First-principles data

According to GGA-PBE, ZnCdSc4O8 [R3m, rhombohedral] (remark: doubtful: it includes the strain energy of another functional's geometry) has an energy of mixing from CdSc2O4 and ZnSc2O4 in the R3m structure of 34.18 meV/atom.